Calculated properties

| Formula | Space group | Functional | G [GPa] | Young modulus [GPa] |
|---|---|---|---|---|
| TaNiRuB2 | #44 | DFT-r2SCAN | 170 | 431 |
| Zr2NbAl | Cmcm | DFT-r2SCAN | 41 | 111 |
| SnAs2 | #62 | DFT-r2SCAN | 20 | 49 |
| LuBeAsTe | #156 | DFT-r2SCAN | 47 | 114 |
| Ni2Be3Si | P31m | DFT-r2SCAN | 76.5 | 201 |
| K3Ni2O4 | #63 | r2SCAN+U | 21 | 54 |
| CaSiN2 | Pna21 | DFT-r2SCAN | 71 | 183 |
| cubic perovskite CaCoH3 | - | DFT-r2SCAN | 69 | 166 |
| Ba2ThTe4 | Pbam | r2SCAN+rVV10 | 16 | 41 |
| MgIn2O4 | P4122 | DFT-r2SCAN | 58 | 155 |
| Cu4AlSi | #38 | DFT-r2SCAN | 75 | 193 |
| Ba2OSe | #152 | r2SCAN+rVV10 | 9 | 24 |
| copper(II) tantalate (CuTa2O6) | #14 | DFT-r2SCAN | 64 | 163 |
| vanadyl molybdate (VMoO5) | #85 | r2SCAN+U | 29 | 65 |
| Au3Ge2Si3P6 | I-43m | DFT-r2SCAN | 46.9 | 120 |
| Hg2Si3O8 | #14 | DFT-r2SCAN | 20 | 46 |
| Ba3SrSi4 | Pmm2 | DFT-r2SCAN | 23 | 58 |
| GaAlN2 | #26 | r2SCAN+rVV10 | 122 | 306 |
| Y2Cu3Zn8Al6 | R-3m | DFT-r2SCAN | 73 | 176 |
| Si3C4 | #33 | DFT-r2SCAN | 36 | 95 |
| ScAl7N8 | Pm | DFT-r2SCAN | 107 | 272 |
| WON | #14 | DFT-r2SCAN | 120 | 310 |
| MoCoP | #62 | DFT-r2SCAN | 131 | 338 |
| CuBe4Si | #216 | DFT-PBEsol | 77 | 191 |
| K5MnZrTaO5F6 | P4/nmm | r2SCAN+U+rVV10 | 40 | 103 |
| ZnAl3ZrN5 | R3m | DFT-r2SCAN | 121 | 302 |
| Ca2HgAsP | Cmc21 | DFT-r2SCAN | 31 | 76 |
| ScHfTi | #187 | DFT-r2SCAN | 58 | 139 |
| CsTlAg2I4 | P4/mcc | r2SCAN+rVV10 | 10 | 25 |
| Ba2SiSb2As2 | #43 | DFT-r2SCAN | 19 | 49 |
| BaSrCuO3 | #44 | r2SCAN+U | 49 | 126 |
| Cd2SnP2Se | #119 | DFT-r2SCAN | 24 | 63 |